Simulation summary

| formula | functional | remark | calculated band gap energy by the Tauc method [eV] | n at 633 nm |
|---|---|---|---|---|
| amorphous Al61Ca17B14Si8 oxide | r²SCAN with HSE06's shift | a learned potential made the glass | 6.02 | 1.634 |